CH3NCCH2* → CH2CNCH2* + H*, Al/Cu-terminated η2-CuAl(001), axes b < c < a / harmonic transition-state theory on r²SCAN+rVV10//rev-vdW-DF2 (remark: the same calculation in rev-vdW-DF2 missed its lab check on barriers; the barrier may be too low, as DFT didn't follow the whole path) / lg(k_fwd/s⁻¹) at 200 °C: -2.6 / lg(k_fwd/s⁻¹) at 300 °C: 0.1 / lg(k_fwd/s⁻¹) at 400 °C: 2.0 / log₁₀(k_−1/s⁻¹), reverse step, per site with θ = 1 for each reacting adsorbate, T = 300 °C: 4.5 / log10 of the reactive sticking probability at 300 °C: 0.0